{"formula": "tetragonal CoGa8Zr2", "sg": "P4/mmm", "xc": "r²SCAN", "atomic volume [Å3/atom]": 16.3}
{"formula": "hexagonal antiperovskite Ba3SbN", "sg": "P63/mmc", "xc": "Boltzmann equation in r2SCAN+rVV10", "coherence fraction κC/(κP + κC) at room temperature from r2SCAN BTE calculations [%]": 9.11, "ratio of maximum to minimum directional lattice thermal conductivity at room temperature from the Boltzmann transport equation with the r2SCAN functional": 3.08, "r2SCAN BTE phonon thermal conductivity κph in the direction of poorest heat conduction at room temperature [W/m·K]": 0.87, "r2SCAN BTE mode-averaged phonon linewidth normalized by frequency at room temperature [%]": 4.59, "average κL at room temperature (BTE, r2SCAN) [W/m·K]": 1.47}
{"formula": "huebnerite manganese(II) tungstate", "xc": "r2SCAN+U with the gap of HSE06, with independent particles", "k (film, λ = 365 nm)": 0.11, "film refractive index at 365 nm": 2.81}
{"formula": "triclinic LiMn6O12", "sg": "P1", "xc": "r²SCAN", "largest site-resolved magnetic moment [μB]": 3.15, "spontaneous magnetization [T]": 0.00, "energy change from FM to the most stable non-FM ordering [meV per magnetic atom]": -22}
{"formula": "cubic ordered Hf0.25Ti0.75C", "sg": "Pm-3m", "xc": "r²SCAN", "elastic shear modulus [GPa]": 190, "Young's modulus (Y) [GPa]": 456}
{"formula": "tetragonal Ca3Al2O6 (tricalcium aluminate)", "sg": "I4/mmm", "case": "temperature: 600", "xc": "HSE", "lattice part of the thermal conductivity parallel to c at 600 K (Boltzmann transport theory, HSE06 hybrid DFT) [W/m·K]": 2.54}
{"formula": "monoclinic Al2O7Si2", "sg": "C2/c", "xc": "evGW0 from r2SCAN", "lowest direct quasiparticle bandgap at the evGW₀ level [eV]": 9.21}
{"formula": "monoclinic Ag3Bi7S12", "sg": "C2/m", "xc": "r2SCAN+rVV10, without spin-orbit coupling, averaged at 300 K, over all directions", "⟨mh*⟩ [m₀]": 0.67}
{"formula": "SrPd2Zn3", "sg": "P6/mmm", "xc": "linear response in r2SCAN", "λ": 0.40}
{"formula": "tetragonal HgLiO4V", "sg": "P-42_1m", "xc": "HSE", "calculated VBM–CBM gap [eV]": 3.90}
{"formula": "monoclinic N3Y2Zr", "sg": "C2/m", "xc": "r²SCAN", "enthalpy of formation [eV/atom]": -1.97}
{"formula": "Gd2ReC2", "sg": "Pnma", "xc": "Meep, on r2SCAN", "wire grid polarizer contrast ratio at 365 nm [dB]": 25.1, "wire-grid polarizer transmittance at 365 nm [%]": 66}
{"formula": "tetragonal BeCdSb4Sn2", "sg": "I-42m", "xc": "r2SCAN+rVV10", "phonon MFP at 50% of cumulative κL at room temperature from the Boltzmann transport equation with r2SCAN [nm]": 330.7, "four-phonon scattering fraction for heat-carrying modes at room temperature from the Boltzmann transport equation with r2SCAN [%]": 14.0}
{"formula": "tetragonal ordered Hg0.2Cd0.8Te", "sg": "I-4", "xc": "r2SCANh", "magnetic moment [μB/atom]": 0.00}
{"formula": "orthorhombic Ag3Al2Rb", "sg": "Cmcm", "xc": "r²SCAN", "atomic volume [Å3/atom]": 23.0}
{"formula": "monoclinic lutetium oxyfluoride", "xc": "r²SCAN", "ρ [g/cc]": 8.74, "ΔE vs. competing phases [meV per atom]": -21, "E_coh per atom [eV/atom]": 6.83}
{"formula": "monoclinic Ag2CdS4Si", "sg": "Pc", "xc": "r2SCAN+rVV10", "elastic shear modulus [GPa]": 15, "Young's modulus (Y) [GPa]": 41}
{"formula": "monoclinic SbSe4Te", "sg": "P2/m", "xc": "Eliashberg theory (on r2SCAN's linear response, with PBEsol's spin-orbit correction)", "clean-limit coherence length (r2SCAN, with any SOC correction) [nm]": 38, "r2SCAN λ⟨ω²⟩ with spin-orbit correction where applied [meV²]": 104, "ω_log (r2SCAN, with any SOC correction) [meV]": 8.4}
{"formula": "monoclinic Ga2O7Si2", "sg": "P2_1/c", "xc": "r2SCAN+rVV10", "elastic shear modulus [GPa]": 72, "Young's modulus (Y) [GPa]": 182}
{"formula": "cubic DyFe4Y", "sg": "F-43m", "xc": "r²SCAN", "ρ [g/cc]": 7.99, "DOS at EF [per eV per atom]": 1.01}
{"formula": "monoclinic As4Sc8Se3", "sg": "C2/m", "xc": "r²SCAN", "compression modulus [GPa]": 82}
{"formula": "orthorhombic Ca2NbO6Tm", "sg": "Imm2", "case": "gap: HSE06, wavelength: 193, thickness: 500", "xc": "r2SCAN with independent particles and HSE06's gap, at long wavelengths", "independent-particle refractive index in the long-wavelength limit": 1.96, "long-wavelength birefringence in the independent-particle approximation": 0.019}
{"formula": "CuMnVO4", "sg": "Cmcm", "xc": "r2SCAN+U+rVV10", "magnetic moment [μB/atom]": 0.00}
{"formula": "hexagonal GaLuO3", "sg": "P6_3cm", "xc": "r2SCAN, for one domain at 0 K", "magnitude of the longitudinal piezoelectric coefficient d33 along c [pC/N]": 0.5}